Computed values

rVV10 gives Zr3S2Se4 in P-3m1 a lowest optical phonon at the zone centre (negative if imaginary) of 21.52 cm⁻¹. PBEsol gives YMg5 in P6/mmm a density of states within about 0.2 eV of the Fermi level of 0.583 states/eV per atom, a Drude plasma energy (mean over directions) of 4.338 eV, a Drude plasma energy (in the basal plane) of 4.015 eV, a Drude plasma energy (along c) of 4.921 eV, a resistivity times mean free path, ρλ (mean over directions) of 14.92 10⁻¹⁶ Ω m² and a resistivity times mean free path, ρλ (in the basal plane) of 17.25 10⁻¹⁶ Ω m².